1. Al₂Se₃S₂ [Cm, #8], -2% [010] uniaxial strain: MGGAC conduction-band effective mass 0.71 m0
2. C₄H₅N₃O₅ [P1̄, #2], pressurized to 2 GPa: r2SCAN+D3(BJ) (remark: doubtful) conduction-band effective mass 4.83 m0
3. Mg₄HfGeO₈ [C2/m, #12]: r2SCAN meta-GGA conduction-band effective mass 0.39 m0
4. ZnNbVO₆ [Cm, #8], -1% [100] uniaxial strain: DFT-LDA (remark: doubtful) conduction-band effective mass 2.77 m0
5. MgGa₂SnO₆ [R3, #146]: HLE17 conduction-band effective mass 0.29 m0
6. MgCdZnSe₃ [P6₃mc, #186]: r2SCAN meta-GGA conduction-band effective mass 0.14 m0
7. Ca2Hf2S3O3 [Fmm2]: DFT (PBEsol) conduction-band effective mass 0.43 m0
8. NaLiMgZrSe₄ [P2/m, #10], -1% [100] uniaxial strain: AK13 (remark: doubtful) conduction-band effective mass 0.67 m0
9. In₂GaN₃ [P4̄m2, #115]: r2SCAN meta-GGA conduction-band effective mass 0.04 m0
10. BaPb2Te3 [P-3m1], -0.5% biaxial strain in the (0001) plane: DFT-LDA conduction-band effective mass 0.17 m0
11. lanthanum yttrium oxide (LaYO₃) [R3̄, #148], biaxially strained by -1.5% in the (112̄0) plane: HSE06 hybrid DFT conduction-band effective mass 0.57 m0
12. Mg₆GeO₈ [Fm3̄m, #225]: HSE06 hybrid DFT conduction-band effective mass 0.36 m0
13. α-silver gallium oxide [R3̄m, #166], biaxially strained by +0.75% in the (0001) plane: MVS conduction-band effective mass 0.37 m0
14. C₁₂O₁₂Ru₄S₄ [I4̄3m, #217], pressurized to 4.5 GPa: TASK conduction-band effective mass 3.22 m0
15. Zn7S3Se4 [Imm2], -0.5% biaxial strain in the (001) plane: r2SCAN meta-GGA conduction-band effective mass 0.15 m0
16. MgCd4Zn3S8 [P3m1], -0.8% uniaxial strain along [0001]: r2SCAN meta-GGA conduction-band effective mass 0.20 m0
17. Rb₅RhSeO₂ [P4/mmm, #123]: r2SCAN meta-GGA conduction-band effective mass 0.78 m0
18. vacancy-ordered double perovskite caesium hexachloroplatinate [Fm3̄m, #225], +0.8% [110] uniaxial strain: GLLB-SC (remark: doubtful) conduction-band effective mass 1.03 m0
19. silver(I) bromide (AgBr) [P6₃mc, #186], pressurized to 3 GPa: DFT (PBEsol) conduction-band effective mass 0.16 m0; vs experiment: AgBr (Fm-3m) at ambient pressure: electron mass = 0.3 m_e (polaron mass, low magnetic field, approximate, cyclotron resonance)
20. MgPb₄SSe₄ [I4/m, #87], biaxially strained by -0.5% in the (001) plane: DFT (PBEsol) conduction-band effective mass 0.19 m0
21. Mg₃CdZn₃O₇ [R3m, #160]: r2SCAN meta-GGA conduction-band effective mass 0.31 m0
22. Sn₄GeTe₅ [I4, #79], biaxially strained by +2% in the (001) plane: DFT (PBEsol) (remark: doubtful: the gap is so narrow that the bands may be inverted) conduction-band effective mass 0.13 m0
23. Y4Ag4Se3STe4 [Pm], +3.6% shear strain between [001] and [010]: DFT (PBEsol) (remark: doubtful) conduction-band effective mass 0.59 m0
24. MgHg₂Zn₃Te₆ [P3m1, #156], biaxially strained by -2.4% in the (101̄0) plane: HSE06 hybrid DFT conduction-band effective mass 0.09 m0